{"formula": "SrPbGe2O6", "sg": "Fm-3m", "xc": "LDA", "volume [Å³/atom]": 11}
{"formula": "C₁₀Br₈", "sg": "P2₁/c, no. 14", "xc": "PBEsol+D3(BJ)", "mean electron mass [m_e]": 1.78}
{"formula": "Fe₂PtNiN", "sg": "P4/mmm, no. 123", "case": "external pressure of 10 GPa", "xc": "r²SCAN", "calculated band gap [eV]": 0.0}
{"formula": "Cr2GaC MAX phase", "sg": "P63/mmc", "case": "-1% biaxial strain in the (0001) plane", "xc": "r²SCAN", "volume [Å³/atom]": 11}